| Formula | Theory | Remark | Result |
|---|---|---|---|
| Hf/W(110), single adatom at a close-packed step | RPBE | the same calculation in r2SCAN+rVV10 missed its lab check on barriers | activation energy for adatom hopping on the upper terrace 0.502 eV; energy barrier for hops parallel to the step, at its lower edge 0.612 eV; E_hop for descent over the step (from the upper edge) 1.630 eV; Ehrlich–Schwoebel barrier for hopping (step-descent saddle energy minus terrace saddle energy) 1.499 eV; push-out barrier for step descent, from the upper edge 1.601 eV; saddle-point energy for step descent by exchange relative to the terrace-diffusion saddle point 1.470 eV |
| Nb/Pt(100), single adatom at a close-packed step | PBEsol | the same calculation in r2SCAN+rVV10 missed its lab check on barriers; the adatom is metastable, as it's lower once it enters or rearranges the surface | activation energy for adatom hopping on the upper terrace 1.814 eV; energy barrier for hops parallel to the step, at its lower edge 1.059 eV; E_hop for descent over the step (from the upper edge) 2.129 eV; Ehrlich–Schwoebel barrier for hopping (step-descent saddle energy minus terrace saddle energy) 0.604 eV; push-out barrier for step descent, from the upper edge 0.267 eV; saddle-point energy for step descent by exchange relative to the terrace-diffusion saddle point -1.258 eV |
| adsorbed Hf monomer at a type-B step (triangular microfacet) on Zn(0001) | PBEsol | the same calculation in r2SCAN+rVV10 missed its lab check on barriers; probably depends on the cell's size | activation energy for adatom hopping on the upper terrace 0.914 eV |